Simulation summary

According to PBEsol ΔSCF on r2SCAN geometries, gallium-site silver in InGaZnO$_4$ (IGZO) (space group P2/m) (Ga and Zn ordered in rows, charge 0, atom: O with 1 Ag at 1.99 Å and 3 In at 2.23 to 2.26 Å, 2.0 Å from the defect) (remark: such values missed their lab check; less sure, as charge may have moved towards the hole) has an O 1s XPS chemical shift vs. the equivalent site in the defect-free crystal of 0.15 eV and an O 1s XPS chemical shift vs. the mean of all oxygen sites in the defect-free crystal of 0.03 eV.